r2SCAN with the coupling to phonons run on Y2ZrN3 (No. 164) finished: r2SCAN electronic specific heat coefficient γ, including any spin-orbit correction = 3.63 mJ/(mol K²)